Computed values

## tetragonal Nb2Mo3 (space group P4/mmm)
PET-OMAD-S (machine-learned potential) results
bulk modulus: 213 GPa

## tetragonal Au7CuAl2 (100) surface (space group I4/mmm), 6.2 Å film
DFT-PBEsol results
work function: 4.7 eV

## tetragonal Ta3W4Mo (space group P4/mmm), bismuth incorporated on the tantalum sublattice (site 2 of 2), 1 in 12
DFT (r2SCAN) results
substitution energy: 3.7 eV

## PbHgSSe (space group P3m1), Ag substituting for Pb, 1 in 9
PET-OMAD-S (machine-learned potential) results
substitution energy: 1.3 eV

## monoclinic Ba4Sr3MgSi4 (space group Pm)
DFT (r2SCAN) results
volume: 34 Å³ per atom

## monoclinic PdNb2Se6 (space group C2/m), neutral selenium vacancy defect (site 2 of 3), 27-atom cell
hybrid DFT (HSE06) results
density of states within about 0.4 eV of the Fermi level: 0.163 states/eV per atom

## cubic TiV2Ru (110) surface (space group F-43m), 4.2 Å film
DFT-PBEsol results
work function: 4.5 eV

## InPd4Sb3, thin film exposing the (010) face, about 11 Å thick (on the ordered crystal's own axes)
mBEEF results
remark: doubtful: the cells may differ in a second way, such as a distortion that only some of them made, so their differences needn't come from the stated change
work function: 5.0 eV

## tetragonal Au2Cu2Sn (space group I4mm)
N12 results
density of states within about 0.4 eV of the Fermi level: 0.289 states/eV per atom

## monoclinic Ga2Al4N5As (space group Cm)
hybrid DFT (HSE06) results
density of states within about 0.4 eV of the Fermi level: 0.021 states/eV per atom

## Zr2Pd9Ge (space group P4/mmm), Sc substituting for Zr, 1 in 4
DFT-PBEsol results
substitution energy: -0.3 eV

## tetragonal SrMg2Ag4 (100) surface (space group I4/mmm), 7.2 Å film
PET-OMAD-S (machine-learned potential) results
surface energy: 1.0 J/m²